Simulation summary

PBEsol gives tetragonal Nb3ZnIn2 (P4/mmm) an elastic stiffness constant C44 of 94.87 GPa, a Poisson's ratio (Voigt–Reuss–Hill average) of 0.324, a polycrystalline longitudinal elastic wave velocity v_l of 5.062 km s⁻¹, an aggregate shear-wave velocity V_S of 2.584 km s⁻¹ and a Debye temperature Θ_D from the average sound velocity of 330.4 K.